Formula, Case, Theory, Remark, Result
vacant O site near the interface of SiO2 on Si3N4, "0.2 Å into the amorphous Si3N4 from interface 1, at a site bonded to 2 Si, Fermi level at the VBM of amorphous Si3N4, against O2 molecules", HISS, one site in one model; the carrier is trapped on other atoms nearby; not checked against measurements, defect formation energy in charge state -1 9.48 eV
atomic Cu adsorbed on Al-terminated θ-CuAl2(001) precovered with 8.2 Cl per nm², 1.46 nm² cell, r²SCAN+rVV10//rev-vdW-DF2, the same calculation in rev-vdW-DF2 missed its lab check on clean surfaces; the surface itself rearranges; an adsorbed atom has sunk below the surface, "formation energy referenced to solid Cu -0.31 eV; E_ads − E_ads(clean surface), positive if weaker -0.71 eV"
H adatom on Rh(111) already carrying 4.0 CHC species/nm², 1.01 nm² cell, r²SCAN+rVV10//rev-vdW-DF2, the same calculation in rev-vdW-DF2 missed its lab check on clean surfaces; the surface itself rearranges; the slab's lower magnetic state isn't used, "formation energy w.r.t. H2 gas -0.63 eV; E_ads − E_ads(clean surface), positive if weaker 0.00 eV"
star-C4 adsorbed on Si-terminated NbSi2(10-12), star-C4: three bare carbon atoms around a fourth, RPBE//rev-vdW-DF2, the same calculation in rev-vdW-DF2 missed its lab check, E_form using CH4 gas and H2 gas as references 7.19 eV
an interstitial O2 molecule in amorphous In-Ga-Zn oxide (In:Ga:Zn = 1:2:1), "at a site beside a void where it rests at charge 0 as a triplet O2 molecule, with O bonded to no metal, and O bonded to Zn at 2.46 Å, Fermi level at the conduction band minimum, against O2 gas", HSE06 (relaxed in HSE06), "a learned potential made the glass; not checked against measurements, and a related check on crystals missed; without dispersion; one site in one model", formation energy in charge state 0 0.65 eV; formation energy in charge state -1 0.06 eV; formation energy in charge state -2 -0.57 eV
interstitial O near the interface of amorphous HfO2 on amorphous In3GaZn2O8, "5.8 Å into the amorphous In3GaZn2O8 from interface 2, bonded to 1 O at charge +2, bonded to 1 Ga + 2 In + 1 Zn at charge -2, Fermi level at the VBM of amorphous In3GaZn2O8, against O2 molecules", HSE06 hybrid DFT, one site in one model; includes a wider rearrangement of the stack; the defect moves or rebonds away from this site; not converged with the cell's size; not checked against measurements, defect formation energy in charge state +2 -1.04 eV
SiClN(C(CH3)(NCH3))(CH3) adsorbed on Sc/Si-terminated ScSi(010) (axes c < a < b), -, r²SCAN+rVV10//rev-vdW-DF2, "the same calculation in rev-vdW-DF2 missed its lab check; the program warned about an electronic state; some starts fell apart, so it may be short-lived", "E_f vs. CH4(g), NH3(g), SiH4(g), HCl(g) and H2(g) 1.65 eV"
CH3O adsorbed on Mo(110) in the presence of 1.7 preadsorbed ethylbenzene molecules per nm², "1.75 nm² cell, PhEt: ethylbenzene", RPBE//rev-vdW-DF2, the same calculation in rev-vdW-DF2 missed its lab check on clean surfaces; the search may have missed a lower arrangement of the layer, "formation energy (gas-phase references: CH4, H2O, H2) 0.64 eV"
CH3CH(O)CH2NCH adsorbed on Ni-terminated δ-Ni2Si(100) (axes b < a < c), -, r²SCAN+rVV10//rev-vdW-DF2, the same calculation in rev-vdW-DF2 missed its lab check, "formation energy relative to CH4(g), NH3(g), H2O(g) and H2(g) 3.62 eV"
atomic H adsorbed on Al/Ni-terminated NiAl(110) precovered with 4.3 CN per nm², 0.94 nm² cell, RPBE//rev-vdW-DF2, the same calculation in rev-vdW-DF2 missed its lab check on clean surfaces; the search may have missed a lower arrangement of the layer, "formation energy w.r.t. H2 gas -0.10 eV; E_ads − E_ads(clean surface), positive if weaker 0.07 eV"
interstitial O in amorphous In-Ga-Zn oxide (In:Ga:Zn = 2:3:1), "at a site where it rests at charge 0 as a peroxide ion, with O bonded to In at 2.16 Å, In at 2.26 Å, and O bonded to In at 2.16 Å, In at 2.24 Å, Fermi level at the conduction band minimum, against ½O2", HSE06 hybrid DFT, "a learned potential made the glass; not checked against measurements, and a related check on crystals missed; a single hole may be bound too weakly; one site in one model", formation energy in charge state -1 -0.16 eV
one added water molecule (whole or as two hydroxyls) in amorphous In-Ga oxide (In:Ga = 1:2), "at a site beside a void where it rests at charge 0 as two hydroxyls, with O bonded to Ga at 1.85 Å, Ga at 1.87 Å, and O bonded to In at 2.18 Å, In at 2.22 Å, Ga at 2.25 Å, Fermi level at the conduction band minimum, against water vapour", HISS, "a learned potential made the glass; not checked against measurements, and a related check on crystals missed; without dispersion; one site in one model", formation energy in charge state 0 -0.15 eV
O at an interstitial site in amorphous In-Ga-Zn oxide (In:Ga:Zn = 1:1:4 at. ratio), "at a site where it rests at charge 0 as a peroxide ion, with O bonded to Zn at 2.00 Å, In at 2.23 Å, and O bonded to Zn at 1.97 Å, Zn at 1.98 Å, Fermi level at the conduction band minimum, against ½O2", HISS, "a learned potential made the glass; not checked against measurements, and a related check on crystals missed; one site in one model; includes a lasting rearrangement of the glass", formation energy in charge state -2 -2.34 eV
Al(N(CH3)2)2 adsorbed on Al-terminated γ-TiAl(110), -, rev-vdW-DF2, this method missed its lab check, "reaction energy to form it from solid aluminum and gaseous CH4, NH3 and H2 1.00 eV"
CHC on Ni/Si-terminated NiSi(111) with 13.0 preadsorbed Si atoms per nm², 1.16 nm² cell, optB88-vdW//rev-vdW-DF2, the same calculation in rev-vdW-DF2 missed its lab check on clean surfaces, "E_form using CH4 gas and H2 gas as references 2.91 eV; E_ads − E_ads(clean surface), positive if weaker -0.11 eV"
N-for-O substitution in amorphous In-Zn oxide with 1 In to every 5 Zn, "at an O site originally bonded to Zn at 1.98 Å, Zn at 2.01 Å, In at 2.16 Å, In at 2.23 Å, Fermi level at the conduction band minimum, against ½N2 and ½O2", HSE06 hybrid DFT, "a learned potential made the glass; not checked against measurements, and a related check on crystals missed; one site in one model", formation energy in charge state +1 5.42 eV; formation energy in charge state -1 3.99 eV
CH3CC on O-precovered Ru(0001) (9.8 O/nm²), 1.02 nm² cell, r²SCAN+rVV10//rev-vdW-DF2, the same calculation in rev-vdW-DF2 missed its lab check on clean surfaces, "E_form using CH4 gas and H2 gas as references 3.53 eV; E_ads − E_ads(clean surface), positive if weaker 1.07 eV"
CN adsorbed at the (011) face of IrSi with Si termination (axis convention b < a < c), -, optB88-vdW//rev-vdW-DF2, the same calculation in rev-vdW-DF2 missed its lab check, "formation energy (gas-phase references: CH4, NH3, H2) 2.27 eV"
an O vacancy holding one H in amorphous In-Zn oxide (In:Zn = 1:2), "mean over 5 sites with 1 In + 3 Zn around the site, Fermi level at the conduction band minimum, against ½O2 and ½H2", HSE06 hybrid DFT, "a learned potential made the glass; not checked against measurements; some of its traps are shallow in r2SCAN, and may ionise in a larger cell", formation energy in charge state -1 4.21 eV
F-for-O substitution in amorphous In-Zn oxide with 5 In to every 1 Zn, "at an O site originally bonded to In at 2.06 Å, In at 2.13 Å, In at 2.24 Å, Fermi level at the conduction band minimum, against ½F2 and ½O2", r2SCAN meta-GGA, a learned potential made the glass; not checked against measurements; one site in one model; in a larger cell the conduction band may take its electrons, formation energy in charge state -1 1.61 eV
CH3C(CH)CH3 adsorbed on Al/Co-terminated CoAl(110), -, optB88-vdW//rev-vdW-DF2, the same calculation in rev-vdW-DF2 missed its lab check, E_form using CH4 gas and H2 gas as references 2.69 eV
cyclo-CH2CH2CH2CH2CH adsorption structure on Ir(211), -, rev-vdW-DF2, this method missed its lab check, E_form using CH4 gas and H2 gas as references 2.74 eV
SiBr2Cl adsorbed on Si-terminated C54-TiSi2(111), -, optB88-vdW//rev-vdW-DF2, the same calculation in rev-vdW-DF2 missed its lab check, "formation energy relative to HCl(g), SiH4(g), HBr(g) and H2(g) -3.42 eV"
F on O's site in amorphous In-Ga-Zn oxide (In:Ga:Zn = 1:1:2), "at an O site originally bonded to Ga at 1.80 Å, Ga at 1.88 Å, Zn at 1.96 Å, Fermi level at the conduction band minimum, against ½F2 and ½O2", HISS, a learned potential made the glass; not checked against measurements; one site in one model, formation energy in charge state +1 0.34 eV; formation energy in charge state -1 0.66 eV